LAK on r2SCAN geometries predicts that an O atom (bonded to 1 In and 2 Ga; 2.96 Å from the defect) at interstitial H (charge +1; as a hydroxyl; nearest metals Zn at 2.4 Å, Zn at 2.6 Å, Ga at 2.6 Å, In at 2.8 Å and Ga at 2.8 Å) in amorphous oxide with a metal composition of In:Ga:Zn = 1:1:2 (remark: such values missed their lab check; a learned potential made the glass) has a ¹⁷O C_Q of 4.34 MHz.
HSE06 on r2SCAN geometries gives an O atom (bonded to 1 In and 3 Zn at 2.02 to 2.23 Å) in In-Zn-O in the amorphous phase (In:Zn at. ratio 1:5) (no defects, quench #3) (remark: such values missed their lab check; a learned potential made the glass) a ¹⁷O C_Q of 2.71 MHz.
r²SCAN predicts that an O atom (bonded to 2 In and 1 Ga; 2.26 Å from the defect) at an O vacancy (charge +2; the missing O was bonded to 1 In, 1 Ga and 2 Zn; nearest metals Zn at 2.1 Å, Zn at 2.3 Å, In at 2.4 Å, Ga at 2.4 Å and Zn at 3.3 Å) in amorphous oxide with a metal composition of In:Ga:Zn = 2:1:3 (remark: such values missed their lab check; a learned potential made the glass) has a ¹⁷O C_Q of 3.72 MHz and an electric-field-gradient (EFG) asymmetry η of 0.60.
r²SCAN predicts that an O atom (bonded to 2 In and 1 Ga at 1.84 to 2.17 Å) in In-Ga-O in the amorphous phase (In:Ga at. ratio 1:2) (no defects, quench #5) (remark: such values missed their lab check; a learned potential made the glass) has a ¹⁷O C_Q of 5.06 MHz and an electric-field-gradient (EFG) asymmetry η of 0.53.
HSE06 on r2SCAN geometries gives an O atom (bonded to 2 In and 1 Ga; to 3 In and 1 Ga without the defect; 3.05 Å from the defect) at an O vacancy holding two H (charge +2; as one H on metal and a hydroxyl; the missing O was bonded to 1 In and 2 Ga; nearest metals Ga at 1.9 Å, Ga at 2.2 Å, In at 2.8 Å, In at 3.4 Å and In at 3.5 Å) in amorphous oxide with a metal composition of In:Ga:Zn = 3:1:1 (remark: such values missed their lab check; a learned potential made the glass) a ¹⁷O C_Q of 3.89 MHz.
LAK on r2SCAN geometries gives an O atom (bonded to 2 In and 1 Ga; 2.51 Å from the defect) at an O vacancy (charge +2; the missing O was bonded to 2 In and 1 Zn; nearest metals Zn at 1.9 Å, In at 1.9 Å, In at 2.3 Å, In at 3.1 Å and In at 3.2 Å) in amorphous In-Ga-Zn oxide (In:Ga:Zn = 4:1:1) (remark: such values missed their lab check; a learned potential made the glass) a ¹⁷O C_Q of 4.82 MHz.
HSE06 on r2SCAN geometries predicts that an O atom (bonded to 2 In and 1 Ga; 2.86 Å from the defect) at an O vacancy with one H 4.1 Å away (charge -1; as H on metal; the missing O was bonded to 2 Ga and 1 Zn; the metals nearest to the vacant site are In at 2.0 Å, In at 2.1 Å, In at 2.4 Å, Ga at 2.8 Å and Ga at 3.5 Å) in amorphous InGaZnO4 (remark: such values missed their lab check; a learned potential made the glass; it may ionize in a larger cell; metals trap two of the electrons, and in HSE06 such forms are almost never as stable as charge +1) has a ¹⁷O C_Q of -4.87 MHz.
HSE06 on r2SCAN geometries gives an O atom (neighbours In at 2.05 Å (which has 5 O), In at 2.09 Å (6 O), In at 2.10 Å (4 O); 2.18 Å from the defect) at an O vacancy (charge +2; the missing O was bonded to 4 In; nearest metals In at 2.2 Å, In at 2.4 Å, In at 2.7 Å, In at 2.8 Å and In at 3.5 Å) in amorphous oxide with a metal composition of In:Ga:Zn = 10:1:1 (remark: such values missed their lab check; a learned potential made the glass) a ¹⁷O C_Q of 6.62 MHz and an electric-field-gradient (EFG) asymmetry η of 0.39.